Simulation summary

At the DFT-HSE06 level, Ga on Al's site next to a vacancy of Al in wurtzite AlN [P63mc] (charge -1, spin 1, about C1 symmetry, nucleus: Al with 4 N at 1.86 to 1.89 Å, 3.8 Å from the atom with the most spin, mean of 2 alike) shows an e²qQ/h of ²⁷Al of 3.01 MHz, an asymmetry parameter of the electric-field-gradient (EFG) tensor of 0.78, a spin density integrated over the atom's Voronoi cell of 0.001 electrons, a s-projected spin magnetization within the atom's PAW sphere of -0.003 electrons, a p-projected spin magnetization within the atom's PAW sphere of -0.005 electrons and a d-projected spin magnetization within the atom's PAW sphere of 0.004 electrons.
According to DD-PBE0 on HSE06 geometries, the Zn_Al-Zr_Al complex in alpha-Al₂O₃ (charge -1, spin 1/2, about C1 symmetry, nucleus: Al with 6 O at 1.81 to 2.00 Å, 3.29 Å from the atom with the most spin) has an e²qQ/h of ²⁷Al of -4.24 MHz and a spin density integrated over the atom's Voronoi cell of 0.005 electrons.